Computed values

Compound & Space group & Case & Method & Remark & Result \\
\hline
HfSnO$_4$ & P2/c & - & DFT (LDA) & - & theoretical minimum direct energy gap 3.343 eV \\
L1₂-ordered Pd$_3$Ag & - & under biaxial strain of -2.25% in the (001) plane & MVS & doubtful & ⟨v$_F$⟩ 3.018 10⁵ m/s \\
stannite CZGS & I-42m & - & DFT-PBEsol & - & highest Gamma-point phonon wavenumber of the calculated cell 367.6 cm-1 \\
W$_3$Ti & Pm-3n & - & DFT-r2SCAN & - & Poisson's ratio (Hill) 0.325; polycrystalline longitudinal elastic wave velocity v$_l$ 5.046 km s⁻¹; transverse acoustic velocity v$_T$ in polycrystalline form 2.568 km s⁻¹; Debye temperature derived from elastic moduli 338.9 K \\